Calculated properties

Calculations on an O atom (bonded to 1 In and 2 Ga; 3.03 Å from the defect) at an O vacancy holding one H (charge +1; as H on metal; the missing O was bonded to 3 In and 1 Ga; nearest metals In at 1.9 Å, In at 2.1 Å, Ga at 2.4 Å, In at 2.4 Å and Ga at 3.3 Å) in amorphous InGaZnO4 with HSE06 on r2SCAN geometries (remark: such values missed their lab check; a learned potential made the glass; includes a lasting rearrangement of the glass; the sign means little, as η is near 1) yield an oxygen-17 quadrupolar coupling C_Q of 4.69 MHz.